We ran HISS on a (100)-oriented CdNa₂SiSe₄ surface [I4̄2m, #121] (thickness t = 11.2 Å) and found that its E_vac − E_CBM is 3.45 eV.

We ran DFT-PBEsol on a (112̄0)-oriented LuFrSe₂ surface [R3̄m, #166] (thickness t = 6.2 Å) and found that its E_vac − E_CBM is 2.46 eV.

When a (010)-oriented LiKO surface [Cmce, #64] (thickness t = 9.5 Å) is calculated with DFT-HSE06, the E_vac − E_CBM is 1.73 eV.

We ran DFT-r2SCAN on a (112̄0)-oriented Co₂BaF₆ surface [P3̄1m, #162] (thickness t = 10.6 Å) and found that its E_vac − E_CBM is 3.51 eV.

When a (100) film of CdCoOS (about 11 Å thick (on the ordered crystal's own axes), with Zn for the outermost Cd) is calculated with DFT-HSE06 (remark: doubtful), the E_vac − E_CBM is 5.09 eV.

We ran SCAN+rVV10 on a 2D sheet of Sn₃HfS₅Se₃ [Pm, #6] (1 ML) and found that its E_vac − E_CBM is 5.71 eV.

We ran DFT-PBEsol on a (112̄0)-oriented AlIn₃As₄ surface [P3m1, #156] (thickness t = 10.5 Å) and found that its E_vac − E_CBM is 4.08 eV.

We ran r2SCAN+D3(BJ)-ATM on a (100)-oriented ScSeS surface [P2₁, #4] (thickness t = 14.7 Å) (remark: doubtful: the cells may differ in a second way, such as a distortion that only some of them made, so their differences needn't come from the stated change) and found that its E_vac − E_CBM is 3.82 eV.

We ran DFT-r2SCAN on a (112̄0)-oriented Ca₂BaBr₆ surface [P3̄1m, #162] (thickness t = 14.7 Å) and found that its E_vac − E_CBM is 2.16 eV.

When the (110) surface of Bi2OSF2 [Pmc21] (3.4 Å film) is calculated with DFT-r2SCAN, the E_vac − E_CBM is 4.02 eV.

When a (010)-oriented Ge₃SSeTe surface [Cm, #8] (thickness t = 7.9 Å) is calculated with HSEsol, the E_vac − E_CBM is 4.03 eV.

We ran DFT-PBEsol on the (100) surface of Sr3SiO [Pnma] (10.6 Å film) and found that its E_vac − E_CBM is 1.73 eV.

When a (112̄0)-oriented NaIBr₂ surface [P6₃/mmc, #194] (thickness t = 9.2 Å) is calculated with r2SCAN+D3(BJ), the E_vac − E_CBM is 4.53 eV.

We ran DFT (LDA) on a (110)-oriented Si surface [P2₁/m, #11] (H-terminated 9.7 Å slab) and found that its E_vac − E_CBM is 3.84 eV.

We ran BEEF-vdW on the (11-20) surface of CsCrVCl6 [P312] (12.4 Å film) and found that its E_vac − E_CBM is 5.14 eV.

When a (100)-oriented MnCu₂SiS₄ surface [I4̄2m, #121] (thickness t = 13.2 Å) is calculated with DFT-HSE06, the E_vac − E_CBM is 6.02 eV.

When a (100)-oriented TaGdNaKO₅ surface [P4/nmm, #129] (thickness t = 11.3 Å) is calculated with HISS, the E_vac − E_CBM is 0.80 eV.

When a (100)-oriented PtCs₄O₄ surface [I4/m, #87] (thickness t = 8.5 Å) is calculated with DFT-r2SCAN, the E_vac − E_CBM is 1.78 eV.

When the (110) surface of B2NP [Pmc21] (7.5 Å film) is calculated with PBEsol+D3(BJ), the E_vac − E_CBM is 4.17 eV.

When the (001) surface of SnN2 [Pa-3] (12.7 Å film) is calculated with DFT-HSE06, the E_vac − E_CBM is 3.27 eV.

We ran DFT-r2SCAN on a (100)-oriented AlCsSe₂ surface [C2/c, #15] (thickness t = 10.6 Å) and found that its E_vac − E_CBM is 2.04 eV.

We ran DFT-HSE06 on a (110)-oriented CsBr₂ surface [I4/mmm, #139] (thickness t = 3.4 Å) and found that its E_vac − E_CBM is 2.74 eV.

We ran HISS on S substituting for O in a sheet of GeO (1 in 16) (remark: doubtful) and found that its E_vac − E_CBM is 2.56 eV.

We ran DFT-HSE06 on a (112̄0)-oriented PdBaO₃ surface [P6₃mc, #186] (thickness t = 8.5 Å) and found that its E_vac − E_CBM is 3.28 eV.

When a (001)-oriented PbO₂ surface [Pnma, #62] (thickness t = 11.3 Å) is calculated with BEEF-vdW, the E_vac − E_CBM is 7.65 eV.

We ran DFT-HSE06 on a sheet of GeS (remark: doubtful) and found that its E_vac − E_CBM is 3.79 eV.

When a (110)-oriented MnRbFrF₆ surface [F4̄3m, #216] (thickness t = 6.3 Å) is calculated with DFT-r2SCAN, the E_vac − E_CBM is 3.82 eV.

When a (010)-oriented Ba₂CN₂I₂ surface [C2/m, #12] (thickness t = 7.1 Å) is calculated with HISS, the E_vac − E_CBM is 1.49 eV.

We ran N12 on a (100)-oriented Fr₄OCl₂ surface [I4/mmm, #139] (thickness t = 8.7 Å) and found that its E_vac − E_CBM is 1.64 eV.

When a (010)-oriented Hg₃S₂Se surface [Cc, #9] (thickness t = 12.7 Å) is calculated with DFT-HSE06, the E_vac − E_CBM is 4.83 eV.

When a sheet of SnGeS2Se2 [P21/m] (4 layers) is calculated with EV93, the E_vac − E_CBM is 4.79 eV.

We ran HISS on the (11-20) surface of TlCdSbBr6 [P312] (10.7 Å film) and found that its E_vac − E_CBM is 3.51 eV.